TiPtTe4 in P2/m by rev-vdW-DF2 → DOS within ~0.2 eV of EF 0.646 states/eV per atom
Cu3VS3Te in R3m by SevenNet-l3i5 (machine-learned potential) (remark: without LO-TO splitting) → top zone-centre optical mode 417 cm⁻¹